Simulation summary

| formula | space group | system | functional | remark | result |
|---|---|---|---|---|---|
| SiSSe | Ima2 | at 2 GPa | evGW@r2SCAN | - | theoretical smallest direct gap 4.558 eV |
| CsCl-type PdAl | - | +1.2% biaxial strain in the (001) plane | PET-MAD-S 1.6 (machine-learned potential) | without LO-TO splitting | highest zone-center phonon 235 cm-1 |
| YRh3Ga2 | P6/mmm | - | PET-OMAD-S (machine-learned potential) | - | shear modulus (Hill average) 75.49 GPa; Young's modulus (Hill average) 195.1 GPa; elastic constant C11 239.1 GPa; elastic constant C12 83.83 GPa; elastic constant C13 123.3 GPa; elastic constant C33 290.4 GPa |
| sodium hexasulfide (NaS3) | Imm2 | - | DFT-r2SCAN | without LO-TO splitting | highest zone-center phonon 561 cm-1 |
| SrPb4Se4S | Immm | - | MACE-MPA-0 (machine-learned potential) | - | bulk modulus 45 GPa |
| GaAlB2As4 | Cm | - | DFT-PBEsol | doubtful | mean electronic relative permittivity 11.99; long-wavelength refractive index (mean over directions) 3.463 |
| Sr2Y3ScO8 | Pmn21 | - | DFT-r2SCAN | - | density 5.204 g/cm³; mean distance to the nearest neighbour 2.257 Å; lattice constant a 3.357 Å; lattice constant b 9.905 Å; lattice constant c 11.80 Å; mean distance from Y to its 6 nearest neighbours 2.282 Å |
| Sc2ZnSiO6 | R3 | - | RPA@r2SCAN | - | formation energy -3.10 eV/atom |
| Mg2Ge2AsP3 | C2 | - | MACE-MPA-0 (machine-learned potential) | - | formation energy -0.31 eV/atom |
| Zr2NbAuN | P4/mmm | - | DFT-r2SCAN | - | theoretical band gap 0.00 eV |
| W3Mo5 | Im-3m | - | DFT-r2SCAN | - | electron-phonon coupling constant λ 0.362; electrons' mean free path at 300 K 13.77 nm |
| TaSi5C4Ge2 | P3m1 | - | DFT-r2SCAN | - | density 5.215 g/cm³; mean distance to the nearest neighbour 1.977 Å; lattice constant a 3.260 Å; lattice constant c 17.80 Å; mean distance from the Ta site to its 3 nearest neighbours 2.092 Å |